Simulation summary

When gaseous ScH(NMe2)2 (name: bis(dimethylamido)hydridoscandium) is calculated with binary-encounter-Bethe (BEB) theory on Hartree-Fock orbitals with an ωB97M-V threshold (remark: not checked against measurements), the total electron impact ionisation cross-section at 8 eV is 0.000495 Å², the total electron impact ionisation cross-section at 10 eV is 0.508 Å², the total electron impact ionisation cross-section at 12 eV is 1.50 Å², the total electron impact ionisation cross-section at 15 eV is 3.46 Å², the total electron impact ionisation cross-section at 20 eV is 7.64 Å² and the total electron impact ionisation cross-section at 30 eV is 13.7 Å².